Calculated properties

1. an O vacancy with added 2 H near the interface of amorphous Al2O3 on SnO(001), 2.7 Å into the SnO from interface 1: HSE06+D3(BJ) (remark: one site in one model; includes a wider rearrangement of the stack; a lower state of another sort isn't counted; the passivant doesn't stay bonded at the defect; not checked against measurements) binding energy (positive if bound) relative to 2 separate atoms of interstitial H 5.3 Å into the SnO (Fermi level at the VBM of SnO) 1.47 eV, binding energy (positive if bound) relative to 2 separate atoms of interstitial H 5.3 Å into the SnO (Fermi level at mid-gap of SnO) 1.59 eV, binding energy (positive if bound) relative to 2 separate atoms of interstitial H 5.3 Å into the SnO (Fermi level at the CBM of SnO) 1.71 eV